HSE predicts that LuNiZn4 [P-6m2, no. 187] has a density of states within about 0.2 eV of the Fermi level of 0.340 states/eV per atom.
r2SCAN+rVV10 predicts that Sn3S3Se2Te [P3m1] has a density of states within about 0.2 eV of the Fermi level of 0.135 states/eV per atom, a shear modulus (Hill average) of 17.19 GPa, a Young's modulus (Hill average) of 43.85 GPa, an elastic constant C11 of 100.9 GPa, an elastic constant C12 of 37.48 GPa and an elastic constant C13 of 13.42 GPa.
MS1 predicts that SrPt3Ga2 [P6/mmm] has a density of states within about 0.2 eV of the Fermi level of 0.258 states/eV per atom.
HLE17 gives Cr2AlB [P63/mmc, no. 194] a density of states within about 0.2 eV of the Fermi level of 0.871 states/eV per atom.
GGA-PBEsol predicts that TaPd2 [Cmcm, no. 63] has a density of states within about 0.2 eV of the Fermi level of 0.585 states/eV per atom.
AM05 gives MgScInSi [Pmmm, no. 47] (cell parameters taken from MgScInAl) a density of states within about 0.2 eV of the Fermi level of 0.477 states/eV per atom and a mean Fermi velocity of 6.005 10⁵ m/s.
GGA-PBEsol predicts that Ti3Mg2 [R-3m] (-1.6% biaxial strain in the (0001) plane) has a density of states within about 0.2 eV of the Fermi level of 1.267 states/eV per atom, a spin polarisation near the Fermi level of 0.56 %, a largest spin moment on one atom of 0.762 μB, an energy relative to the unstrained cell of 4.502 meV/atom and a mean in-plane stress, positive in tension of -2.565 GPa.
sX-LDA gives WPt [Pmma, no. 51] (remark: doubtful: the average over energy may be far from the value at the Fermi level itself, and can even change the other way) a density of states within about 0.2 eV of the Fermi level of 0.499 states/eV per atom.
LDA predicts that PtB [P-3m1] has a density of states within about 0.2 eV of the Fermi level of 0.095 states/eV per atom.
HSE predicts that TaNi5 [P-62m, no. 189] (uniaxial [0001] strain of -4.5%, laterally clamped) has a density of states within about 0.2 eV of the Fermi level of 0.436 states/eV per atom, an energy relative to the unstrained cell of 31.04 meV/atom and a uniaxial stress, positive in tension of -20.66 GPa.
MS2 gives CaIrAs [P-6m2, no. 187] a density of states within about 0.2 eV of the Fermi level of 0.609 states/eV per atom and a mean Fermi velocity of 5.349 10⁵ m/s.
HSE12 predicts that XA-type Mn2FeAl has a density of states within about 0.2 eV of the Fermi level of 0.303 states/eV per atom, a spin polarisation near the Fermi level of -35.25 % and a largest spin moment on one atom of 4.398 μB.